Simulation summary

TiV4Cr (C2/m) / PBEsol / density of states within about 0.2 eV of the Fermi level: 1.616 states/eV per atom / shear modulus (Hill average): 27.79 GPa / Young's modulus (Hill average): 79.38 GPa / Poisson's ratio (Hill average): 0.428 / longitudinal speed of sound in a polycrystal: 5.896 km/s / transverse speed of sound in a polycrystal: 2.086 km/s